First-principles data

formula & symmetry & theory & volume [Å³ per atom] \\
\hline
CuPtS$_{2}$ & C2/m, No. 12 & r²SCAN & 17.8 \\
Mg4ThTi5O16 & Cm & r2SCANh & 11.5 \\